Simulation summary

Q: What does DFT (PBEsol) give for B4P3As in P3m1 (shear strain of +3.6% between the [11-20] and [1-100] directions)?
A: The ΔE vs. the undeformed cell is 7.977 meV atom⁻¹ and the σ_shear is 5.888 GPa.

Task: estimate the PET-OMAD-S (machine-learned potential) result for Nb3Ir in Pm-3n (+0.5% uniaxial strain along [111]).
Answer: ΔE vs. the undeformed cell 0.282 meV atom⁻¹ and applied uniaxial stress (σ > 0 for tension) 1.014 GPa

Task: estimate the N12 result for epsilon-FeSi in P2_13 (under biaxial strain of -4.5% in the (110) plane).
Answer: ΔE vs. the undeformed cell 73.23 meV atom⁻¹ and mean in-plane normal stress in the tension-positive convention -24.92 GPa

Q: What does MACE-MPA-0 (machine-learned potential) give for TaCo6Cu in P4/mmm (uniaxial strain ε = +1% along [001])?
A: The ΔE vs. the undeformed cell is 0.428 meV atom⁻¹ and the applied uniaxial stress (σ > 0 for tension) is 1.240 GPa.

Q: What does PET-MAD-S 1.6 (machine-learned potential) give for SnS in P2_1/m (under biaxial strain of +3% in the (010) plane, other dimensions fixed)?
A: The ΔE vs. the undeformed cell is 6.122 meV atom⁻¹ and the mean in-plane normal stress in the tension-positive convention is 1.133 GPa.

Q: What does DFT (PBEsol) give for zinc-blende HgTe (under biaxial strain of -2% in the (110) plane)?
A: The ΔE vs. the undeformed cell is 5.767 meV atom⁻¹ and the mean in-plane normal stress in the tension-positive convention is -1.355 GPa.

Task: estimate the SCAN result for body-centered cubic Nb (shear strain of +3.6% between the [110] and [001] directions) (remark: doubtful: the k-mesh, or the interpolation on it, may be too coarse).
Answer: ΔE vs. the undeformed cell 0.995 meV atom⁻¹ and σ_shear 0.434 GPa

Task: estimate the DFT (PBEsol) result for ordered Zn0.2Hg0.8Se0.4Te0.6 in I-4m2 (under biaxial strain of +0.5% in the (001) plane).
Answer: ΔE vs. the undeformed cell 0.195 meV atom⁻¹ and mean in-plane normal stress in the tension-positive convention 0.217 GPa

Task: estimate the PET-MAD-S 1.6 (machine-learned potential) result for V8Ga4BC3 in R3m (-0.8% biaxial strain in the (0001) plane).
Answer: ΔE vs. the undeformed cell 1.262 meV atom⁻¹ and mean in-plane normal stress in the tension-positive convention -2.172 GPa

Task: estimate the DFT (PBEsol) result for HP3-SiS2 (shear strain of +3.6% between the [110] and [001] directions).
Answer: ΔE vs. the undeformed cell 2.829 meV atom⁻¹ and σ_shear 1.162 GPa

Task: estimate the r2SCAN meta-GGA result for TaW5Mo4 in P4/mmm (+1.5% biaxial strain in the (001) plane).
Answer: ΔE vs. the undeformed cell 11.19 meV atom⁻¹ and mean in-plane normal stress in the tension-positive convention 7.641 GPa

Task: estimate the MACE-MPA-0 (machine-learned potential) result for KAg3CdC6N6 in P312 (+1% biaxial strain in the (0001) plane) (remark: doubtful: it relaxed to a cell whose proportions differ from the given one's by over 8%).
Answer: ΔE vs. the undeformed cell 0.204 meV atom⁻¹ and mean in-plane normal stress in the tension-positive convention 0.152 GPa